NiPtO3 (space group R-3), F substituting for O, 1 in 24 | DFT (r2SCAN) (remark: not the ground state) | lattice parameter along the a axis: 5.161 Å | unit-cell edge length c: 13.75 Å | average bond length at the dopant site (4 nearest neighbors): 2.192 Å | lattice volume change on a per-atom basis: 0.916 %
tetragonal Ca4Pd2N (space group I4/mmm), F_N defect, substituted fraction x = 1/5 | DFT (r2SCAN) | lattice parameter along the a axis: 4.682 Å | unit-cell edge length c: 14.91 Å | average bond length at the dopant site (6 nearest neighbors): 2.504 Å | lattice volume change on a per-atom basis: 0.155 %
rhombohedral RhAgF6 (space group R-3), Cu_Ag defect, substituted fraction x = 1/4 | DFT (r2SCAN) | lattice parameter along the a axis: 4.992 Å | unit-cell edge length c: 14.24 Å | average bond length at the dopant site (6 nearest neighbors): 1.996 Å | lattice volume change on a per-atom basis: -3.838 %
ZrGeO4 (space group I41/a), Zn substituting for Ge, 1 in 4 | DFT (r2SCAN) | lattice parameter along the a axis: 4.931 Å | unit-cell edge length c: 10.53 Å | average bond length at the dopant site (4 nearest neighbors): 1.916 Å | lattice volume change on a per-atom basis: 1.752 %